Calculated properties

Formula  Space group  Case  Functional  Result
In₂Ga₂SSe₃  P3m1  biaxial ε∥ = +1%, (0001) plane  DFT-PBEsol  calculated smallest direct gap 0.452 eV
SrAl2B2Se7  R32  -  DFT-r2SCAN  volume 31.3 Å³ per atom